{"compound": "monoclinic CuGaTeS", "space_group": "#9", "system": "elements: S and Te", "method": "DFT-HSE06", "energy cost of the most favourable interchange of one sulfur atom and one tellurium atom [eV]": 0.20}